Simulation summary

Calculations on ScZr5N4 in C2/m with r²SCAN yield an interband contribution to ε2 at 0.5 eV of 38, an interband contribution to ε2 at 0.75 eV of 30, an interband contribution to ε2 at 1 eV of 27, an interband contribution to ε2 at 1.25 eV of 22, an interband contribution to ε2 at 1.5 eV of 21 and an interband contribution to ε2 at 2 eV of 16.
With r²SCAN, we obtain for GaMnGe in P4/nmm a manganese 3d occupation number per atom of 5.7, a centre of gravity of the occupied Mn 3d states with respect to the Fermi energy of -2.80 eV, a gallium 4s occupation number per atom of 1.2, a centre of gravity of the occupied Ga 4s states with respect to the Fermi energy of -6.45 eV, a gallium 4p occupation number per atom of 2.1 and a centre of gravity of the occupied Ga 4p states with respect to the Fermi energy of -4.30 eV.
Calculations on Nb2CrMn3 in R-3m with r²SCAN yield a principal component of the electric field gradient at the niobium site of -3.23 ×10²¹ V/m², an EFG asymmetry parameter η at the Nb site of 0.00, a magnitude of e²qQ/h at the Nb site of 25.0 MHz, a highest nuclear quadrupole resonance frequency of niobium of 4.16 MHz, a principal component of the electric field gradient at the chromium site of -1.68 ×10²¹ V/m² and an EFG asymmetry parameter η at the Cr site of 0.00.
With r²SCAN, we obtain for CrRh6Ir2 in C2/m a Bader volume averaged over Cr sites of 9.2 Å³, a Bader volume averaged over Rh sites of 13.8 Å³ and a Bader volume averaged over Ir sites of 15.8 Å³.
With r²SCAN, we obtain for ZrBi₂SrO₆ in R3 a Bader volume averaged over Sr sites of 16.8 Å³, a Bader volume averaged over Bi sites of 19.9 Å³, a Bader volume averaged over Zr sites of 10.8 Å³ and a Bader volume averaged over O sites of 15.2 Å³.
With r²SCAN+rVV10 shifted to the HSE06 gap, we obtain for molybdenum dibromide dioxide (MoO₂Br₂) in Cc a calculated offset of the absorption onset above the band gap of 0.17 eV, a direct absorption edge (α = 10 μm⁻¹) of 2.37 eV, a direct absorption coefficient at 589 nm of 0.00 per μm and an ideal solar cell efficiency for a 0.5 μm thick absorber with direct absorption only of 15.8 %.
With r²SCAN, we obtain for In₂AuZr in P4/mmm a reflectivity (450 nm) of 54 %, a reflectivity (550 nm) of 54 %, a reflectivity (633 nm) of 52 % and a reflectivity (650 nm) of 50 %.
With r²SCAN, we obtain for ZnSr₂Ba₂ in I4/mmm a V/N of 49.2 Å^3/atom.
With r²SCAN, we obtain for Ga₂Co₅Mn in I4/mmm a magnitude of e²qQ/h at the Ga site of 10.5 MHz and a highest nuclear quadrupole resonance frequency of gallium of 5.24 MHz.
Calculations on FrAlPo2 in C2/c with r²SCAN+rVV10 yield an aluminum 3p occupation number per atom of 1.8, an aluminum 3p band centre (filled states only, valence band top at zero) of -4.26 eV, a polonium 6p occupation number per atom of 4.6 and a polonium 6p band centre (filled states only, valence band top at zero) of -1.63 eV.
With r²SCAN+rVV10, we obtain for BaPdAuBi2 in P21/m a reflectivity (450 nm) of 47 %, a reflectivity (550 nm) of 46 %, a reflectivity (633 nm) of 45 % and a reflectivity (650 nm) of 45 %.
With HSE, we obtain for C₅H₄BrNO in Pna2₁ a calculated band-gap energy of 4.45 eV.
With r²SCAN+U+rVV10, we obtain for CuSn(NH3)2(OH)6 in P-1 a ⟨μ_spin(Cu)⟩ including induced moments of 1 μB.
Calculations on NiMgO₃ in R3̄ with r²SCAN+U yield a modulus of rigidity of 102 GPa, an E of 259 GPa, a Poisson ratio of 0.27, a ρ of 4.68 g/cm³, a bulk modulus −V(∂P/∂V) of 185 GPa and a universal anisotropy index A^U of 0.03.
Calculations on tetragonal strontium zirconate with r²SCAN yield a magnitude of e²qQ/h at the Zr site of 0.420 MHz and a highest nuclear quadrupole resonance frequency of zirconium of 0.126 MHz.
Calculations on Tl3IrF6 in Immm with r²SCAN yield a first-neighbor distance r(Ir–F) of 2.01 angstrom and a first-neighbor distance r(Tl–F) of 2.63 angstrom.